r²SCAN gives CdTe (F-43m) with Al on 6.25% of the Cd sites (9.0×10²⁰ cm⁻³) (periodic array of neutral dopants, at the undoped r2SCAN+rVV10 lattice, no spin-orbit coupling) (remark: the same calculation in HSE06 missed its lab check) a calculated change in the band gap on doping (between the host-like band edges) of -0.021 eV.
r2SCAN ΔSCF on r2SCAN+rVV10 geometries predicts that an N atom (in C6H18N3Ti; bonded to 2 C and Ti; one of 2 alike) of the adsorbed product of the step Ti(NMe2)4 → Ti(NMe2)3* + NMe2* on bare InP(110) (coverage 0.68 per nm²) (remark: not checked against measurements; the product may have lower forms) has a core-level N 1s binding-energy shift (relative to N bonded to 2 C and Ti in gaseous Ti(NMe2)4) of 0.61 eV, an initial-state part of the N 1s shift (relative to N bonded to 2 C and Ti in gaseous Ti(NMe2)4) of 2.03 eV and a final-state (screening) part of the N 1s shift (relative to N bonded to 2 C and Ti in gaseous Ti(NMe2)4) of -1.42 eV.
r2SCAN molecular dynamics gives one impact of a neutral 25 eV Xe atom on fluorinated monoclinic HfO₂(1̄11) with 18.3 × 10¹⁴ F atoms/cm² (incident along the normal, on a line that passes 1.14 Å from F 1.0 Å above the top and 1.30 Å from Hf 0.5 Å below the top, slab at 0 K) (remark: not checked against measurements; the total energy wasn't well conserved; one trajectory, not a mean) a kinetic energy of the reflected Xe of 4.04 eV and a share of its energy that the reflected Xe keeps of 16.2 %.
BEEF-vdW on rescaled rev-vdW-DF2 geometries gives Sc in place of one Ni atom 4.0 Å below the Ni/Si-terminated NiSi(111) surface (axes b < a < c) (remark: the same calculation in rev-vdW-DF2 missed its lab check on pure metals; metastable, as a structure with a displaced host atom lies lower) a substitution energy (Sc taken from solid Sc, Ni returned to ferromagnetic solid Ni) of 1.66 eV.
PBEsol ΔSCF on r2SCAN+rVV10 geometries gives a Si atom (in C2H6ClSi; bonded to 2 C and Cl, and to Ti of the surface) of reacted SiMe2Cl2 (split into C2H6ClSi (on Ti) and Cl (on Ti)) on bare TiN(100) (coverage 0.86 per nm²) (remark: its lab check passed, but had no case like this; other products may be lower) a core-level Si 2p3/2 binding energy (from the Fermi level, calibrated to one measured line) of 100.15 eV.
rev-vdW-DF2 predicts that (CH₃)₂NNH₂(ads) on Ir(111) precovered with cyclopentadienyl (Cp) groups at 1.9 per nm² (1.61 nm² cell) (remark: this method missed its lab check on clean surfaces; the layer has a lower arrangement that the search missed) has an adsorption energy (negative if bound) of -1.34 eV.
r²SCAN predicts that diffusion of interstitial Br in Ni₃Si (space group No. 221) (at rest Br takes a site of Si and pushes that atom out, at the highest saddle for diffusion in three dimensions, Br next to 6 Ni and 1 Si, host Ni displaced off the lattice sites) (remark: rough, from a coarse k-mesh) has a relaxation volume of 32.8 Å³.
transition-state theory on HSE06-D3(BJ)//r2SCAN+rVV10 predicts that the reaction O-Co(C5H5)* + H2 → O-CoH* + CpH (co-reactant's ligand exchange; following O-H* + CoCp2 → O-Co(C5H5)* + CpH; the grafted Co is bonded to one O and one OH of the surface) on α-cristobalite SiO₂(101) with single silanols (one OH per surface Si) at 4.9 per nm² (1.63 nm² cell) (remark: r2SCAN+rVV10 missed its lab check on barriers; a spin crossing wasn't calculated; its electronic state is in doubt; the products lie above the transition state; the reference surface isn't in its lowest form) has a log10 of the rate of crossing the barrier in s⁻¹ (from the gas at 1 Torr, per free site, 100 °C) of -7.6, a log10 of the rate of crossing the barrier in s⁻¹ (from the gas at 1 Torr, per free site, 200 °C) of -5.3, a log10 of the rate of crossing the barrier in s⁻¹ (from the gas at 1 Torr, per free site, 300 °C) of -3.8 and a log10 of the rate of crossing the barrier in s⁻¹ (from the gas at 1 Torr, per free site, 400 °C) of -2.8.
harmonic transition-state theory on optB88-vdW//rev-vdW-DF2 predicts that the dissociation of adsorbed Ni(CH₂CHCH₂)₂ into adsorbed Ni(CH₂CHCH₂) and CH₂CHCH₂ on Si-terminated NiSi₂(111) with 7.8 preadsorbed H atoms per nm² (1.15 nm² cell) (remark: the same calculation in rev-vdW-DF2 missed its lab check on clean surfaces' barriers; may be too fast, as any rise to the separated fragments isn't counted) has a log10 of the reaction probability per collision from the gas (300 °C, if the layer doesn't block it) of 0.0.
r2SCAN+rVV10//rev-vdW-DF2 gives the reaction SiH3Cl* → SiH3* + Cl* on Si-terminated CoSi2(111) precovered with 3.4 acac per nm² (1.49 nm² cell, acac: acetylacetonate) (remark: the same calculation in rev-vdW-DF2 missed its lab check on clean surfaces' barriers; the layer has a lower arrangement that the search missed; the surface itself rearranges; the layer rearranges into a higher form than its reference, and a lower one may exist; only an estimate, as no saddle converged; the clean surface's cell may differ in width; it binds differently on the clean surface) an energy of the transition state less that on the clean surface, both relative to the gas of -0.01 eV.
LAK on r2SCAN geometries gives an O atom (neighbours In at 2.12 Å (which has 5 O), In at 2.21 Å (4 O), In at 2.23 Å (6 O), In at 2.24 Å (6 O); 2.43 Å from the defect) at an O vacancy with one H 3.0 Å away (charge 0; as H on metal; the missing O was bonded to 2 In, 1 Ga and 1 Zn; the metals nearest to the vacant site are In at 2.0 Å, In at 2.1 Å, In at 2.5 Å, Zn at 2.6 Å and Ga at 3.2 Å) in amorphous InGaZnO_x (In/Ga/Zn molar ratio 3/1/1) (remark: a learned potential made the glass; this form is never the stable one in HSE06) a net s spin on the atom (in its PAW sphere) of 0.007 electrons and a net p spin on the atom (in its PAW sphere) of 0.072 electrons.
harmonic transition-state theory on r2SCAN+rVV10//rev-vdW-DF2 predicts that the surface reaction MoCl₅_ads → MoCl₄_ads + Cl_ads on Mo(321) with 16.2 × 10¹⁴ cm⁻² of preadsorbed B (1.11 nm² cell) (remark: the same calculation in rev-vdW-DF2 missed its lab check on clean surfaces' barriers; the search may have missed a lower arrangement of the layer; may be too fast, as any rise to the separated fragments isn't counted) has a log10 of the reaction probability per collision from the gas (300 °C) of 0.0.
r²SCAN gives an In atom (bonded to 5 O; to 6 O without the defect; 2.41 Å from the defect) at an O vacancy holding one H (charge +1; as H on metal; the missing O was bonded to 3 In and 1 Ga; nearest metals Ga at 2.0 Å, In at 2.1 Å, In at 2.2 Å, In at 2.4 Å and In at 3.6 Å) in amorphous In-Ga oxide (In:Ga = 3:1) (remark: such values missed their lab check, which had only other elements; a learned potential made the glass) a quadrupole coupling C_Q of ¹¹⁵In of -123 MHz and a field-gradient asymmetry η of 0.60.
r2SCAN with half a core hole gives an O atom (neighbours Ga at 1.87 Å (which has 4 O), Ga at 1.88 Å (4 O), Ga at 2.07 Å (5 O)) in amorphous Ga-Zn oxide (Ga:Zn = 1:1) (defect-free, quenched sample 4, 1 eV broadening, energy scale calibrated to ZnO's measured peak) (remark: such values missed their lab check; a learned potential made the glass) an onset of the O K-edge absorption (where the cross-section reaches 0.25 Mb) of 532.94 eV, a centroid of the O K-edge absorption (over 528 to 548 eV) of 538.90 eV and a peak energy of the O K-edge absorption (the only peak) of 535.2 eV.
PBEsol ΔSCF on r2SCAN geometries gives the Mg_{Al}–Zr_{Al} pair in wurtzite AlN (space group No. 186) (charge 0, atom: Zr with 5 N at 1.99 to 2.90 Å, part of the defect) (remark: such values missed their lab check, which had only other elements) a core-level Zr 3d binding-energy shift (relative to Zr on Al's site at charge +1) of -0.62 eV.
HSE06 gives the Ta_{Hf}–Hᵢ pair in ZrHfO₄ (space group No. 7) (polar orthorhombic phase, Hf and Zr in alternate (001) planes, charge +1, spin 1/2, about C1 symmetry, nucleus: Zr with 7 O at 2.04 to 2.25 Å, 3.46 Å from the atom with the most spin) (remark: this charge is never the stable one) a net spin on the atom (in its Voronoi cell) of 0.008 electrons, a net s spin on the atom (in its PAW sphere) of 0.002 electrons and a net d spin on the atom (in its PAW sphere) of 0.006 electrons.